Simulation summary

compound, symmetry, method, E_form [eV/atom]
Hf10Ge7, P-31m, r2SCAN, -0.75